{"formula": "SnReS4", "sg": "P-6m2, No. 187", "case": "As replacing S (AsS) (next to 3 Re), site fraction 1/16", "xc": "optB88-vdW", "density of states N(E) averaged over approximately EF ± 0.4 eV [states/eV per atom]": 0.323}
{"formula": "FeB-type YNi", "sg": "Pnma", "xc": "r²SCAN", "remark": "doubtful: the k-mesh, or the interpolation on it, may be too coarse", "density of states N(E) averaged over approximately EF ± 0.2 eV [states/eV per atom]": 0.694}